DFT results

gas-phase fragmentation of the NbOF2⁻ anion to NbF2⁻ and atomic oxygen
functional: ωB97M-V//ωB97X-D3(BJ)
remark: not checked against measurements
energy change on dissociation at 0 K: 7.62 eV

reaction ScCl3(OH2)⁺(g) → ScCl2(OH2)(g) + Cl⁺(g)
functional: ωB97M-V//ωB97X-D3(BJ)
remark: not checked against measurements
energy change on dissociation at 0 K: 7.91 eV

gas-phase dissociation Ga(CH2tBu)Cl2⁻ → GaCl2 + CH2tBu⁻
functional: ωB97M-V//ωB97X-D3(BJ)
remark: not checked against measurements
energy change on dissociation at 0 K: 4.19 eV

gas-phase dissociation ZnMe(SH)⁻ → Zn(SH) + CH3⁻
functional: ωB97M-V//ωB97X-D3(BJ)
remark: not checked against measurements
energy change on dissociation at 0 K: 3.12 eV

gas-phase dissociation SiH(NMe2)2⁻ → SiH(NMe2) + NMe2⁻
functional: ωB97M-V//ωB97X-D3(BJ)
remark: not checked against measurements
energy change on dissociation at 0 K: 2.73 eV

gas-phase dissociation WO2(OH)(OtBu)⁺ → WO2(OH) + OtBu⁺ (rearranged)
functional: ωB97M-V//ωB97X-D3(BJ)
remark: not checked against measurements
energy change on dissociation at 0 K: 0.70 eV

gas-phase dissociation Al(SiMe3)Cl⁻ → Al(SiMe3)⁻ + Cl
functional: ωB97M-V//ωB97X-D3(BJ)
remark: not checked against measurements
energy change on dissociation at 0 K: 5.11 eV

gas-phase dissociation EtSH⁻ (in loosely held pieces) → C2H5 + SH⁻, parent molecule: ethanethiol
functional: ωB97M-V//ωB97X-D3(BJ)
remark: not checked against measurements; the ion is at best metastable
energy change on dissociation at 0 K: 0.18 eV

gas-phase dissociation GaMe(OH)2⁻ → Ga(OH)2⁻ + CH3
functional: ωB97M-V//ωB97X-D3(BJ)
remark: not checked against measurements
energy change on dissociation at 0 K: 1.30 eV

gas-phase dissociation Ge(OH)(dmamp)⁺ → Ge(dmamp)⁺ + OH, dmamp: 1-dimethylamino-2-methyl-2-propoxo
functional: ωB97M-V//ωB97X-D3(BJ)
remark: not checked against measurements
energy change on dissociation at 0 K: 2.01 eV

gas-phase dissociation AlH(NEtMe)⁻ → AlH + NEtMe⁻
functional: ωB97M-V//ωB97X-D3(BJ)
remark: not checked against measurements
energy change on dissociation at 0 K: 2.85 eV

gas-phase fragmentation of the TiCl3(NH2)⁻ anion to TiCl2(NH2)⁻ and atomic chlorine
functional: ωB97M-V//ωB97X-D3(BJ)
remark: not checked against measurements; unsure, as CCSD(T) disagrees
energy change on dissociation at 0 K: 4.93 eV

the gas-phase dissociation Zn(OAc)⁺ → Zn + OAc⁺ (rearranged)
functional: ωB97M-V//ωB97X-D3(BJ)
remark: not checked against measurements
energy change on dissociation at 0 K: 1.75 eV

reaction C2H3⁺(g) → CH2C(g) + H⁺(g), parent molecule: vinyl radical
functional: ωB97M-V//ωB97X-D3(BJ)
remark: not checked against measurements
energy change on dissociation at 0 K: 8.24 eV

dissociation of gaseous Ta(NH2)2⁻ into Ta(NH2)⁻ and NH2
functional: ωB97M-V//ωB97X-D3(BJ)
remark: not checked against measurements
energy change on dissociation at 0 K: 4.44 eV

gas-phase dissociation Zn(OH)(iPr-amd)⁻ → Zn(OH)⁻ + iPr-amd, iPr-amd: N,N'-diisopropylacetamidinato
functional: ωB97M-V//ωB97X-D3(BJ)
remark: not checked against measurements; the ion is at best metastable; a dipole-bound anion wouldn't show in this basis
energy change on dissociation at 0 K: 1.94 eV

rearranged InHF2⁺ → InF2⁺ + H (gas phase)
functional: ωB97M-V//ωB97X-D3(BJ)
remark: not checked against measurements
energy change on dissociation at 0 K: 3.01 eV

the gas-phase dissociation Zr(OtBu)2⁺ → Zr(OtBu) + OtBu⁺ (rearranged)
functional: ωB97M-V//ωB97X-D3(BJ)
remark: not checked against measurements
energy change on dissociation at 0 K: 5.30 eV

gas-phase dissociation Si(NMe2)3(OiPr)⁺ → Si(NMe2)3 + OiPr⁺ (rearranged)
functional: ωB97M-V//ωB97X-D3(BJ)
remark: not checked against measurements
energy change on dissociation at 0 K: 3.68 eV

gas-phase fragmentation of the CBrI2⁻ anion to CBrI⁻ and atomic iodine
functional: ωB97M-V//ωB97X-D3(BJ)
remark: not checked against measurements
energy change on dissociation at 0 K: 2.05 eV

reaction RhOI⁺(g) → RhI(g) + O⁺(g)
functional: ωB97M-V//ωB97X-D3(BJ)
remark: not checked against measurements; a ground state's spin is unsure
energy change on dissociation at 0 K: 8.07 eV

gas-phase reaction NbOCl2⁻ → NbOCl + Cl⁻
functional: ωB97M-V//ωB97X-D3(BJ)
remark: not checked against measurements; a ground state's spin is unsure
energy change on dissociation at 0 K: 3.39 eV

gas-phase dissociation MeNHNH2⁺ → NH2NHCH2⁺ + H, parent molecule: methylhydrazine
functional: ωB97M-V//ωB97X-D3(BJ)
remark: not checked against measurements
energy change on dissociation at 0 K: 2.38 eV

gas-phase dissociation GaMe3(PH3)⁻ → GaMe3⁻ + PH3
functional: ωB97M-V//ωB97X-D3(BJ)
remark: not checked against measurements; the ion is at best metastable; a dipole-bound anion wouldn't show in this basis
energy change on dissociation at 0 K: 0.18 eV